We ran HSE06+SOC on magnesium tantalum nitride (MgTa$_{2}$N$_{4}$) (No. 63) and found that its undoped carriers of each sign (600 K) is 1.5e+14 per cm³ and its undoped carriers of each sign (900 K) is 2.2e+16 per cm³.